Fe₂ThO₄ (iron thorium oxide) [I4₁/amd]; r2SCAN+U; largest atomic moment 3.38 μB; magnetisation 0.00 T; lead of parallel spins over the best other order -34 meV per magnetic atom